First-principles data

According to PBE, Cs2HgBiF6 (Fm-3m, no. 225) (at 3 GPa) has a density of states at the Fermi level of 0.334 states/eV per atom.
At the AM05 level, CoPd3Si4 (Pm, no. 6) (+2.4% (001) biaxial strain) shows a density of states at the Fermi level of 0.273 states/eV per atom.
At the LAK level, TiVSi2 (Cmmm, no. 65) (at 4 GPa) shows a density of states at the Fermi level of 0.568 states/eV per atom.
According to PBEsol, NbZrCN (P4/mmm, no. 123) has a density of states at the Fermi level of 0.350 states/eV per atom and a mean Fermi velocity of 7.913 10⁵ m/s.
At the PBEsol level, Nb2TeC (Imm2, no. 44) shows a density of states at the Fermi level of 0.340 states/eV per atom and a mean Fermi velocity of 4.281 10⁵ m/s.
According to LDA, TaSi2 (Cmcm, no. 63) has a density of states at the Fermi level of 0.439 states/eV per atom.
At the PBE level, an ultrathin sheet of WSO6 shows a density of states at the Fermi level of 0.131 states/eV per atom.
At the PBEsol level, Rb2VPAs (Immm, no. 71) (at 4.5 GPa) shows a density of states at the Fermi level of 0.381 states/eV per atom, a spin polarisation near the Fermi level of 34.26 % and a largest spin moment on one atom of 1.712 μB.
According to PBEsol, SnGe (I-4m2, no. 119) has a density of states at the Fermi level of 0.438 states/eV per atom and a mean Fermi velocity of 12.69 10⁵ m/s.
According to PBEsol+SOC, TaTiC2 (P-6m2) (at 3 GPa) has a density of states at the Fermi level of 0.435 states/eV per atom and a mean Fermi velocity of 5.213 10⁵ m/s.
According to PBE, AuAg2In (P3m1, no. 156) (-2.4% (11-20) biaxial strain) (remark: doubtful) has a density of states at the Fermi level of 0.283 states/eV per atom, a mean Fermi velocity of 9.489 10⁵ m/s and an energy relative to the unstrained cell of 2.612 meV/atom.
According to PBE, HfN (P63/mmc, no. 194) (-1% (0001) biaxial strain) has a density of states at the Fermi level of 0.290 states/eV per atom, an energy relative to the unstrained cell of 4.833 meV/atom and a mean in-plane stress, positive in tension of -6.303 GPa.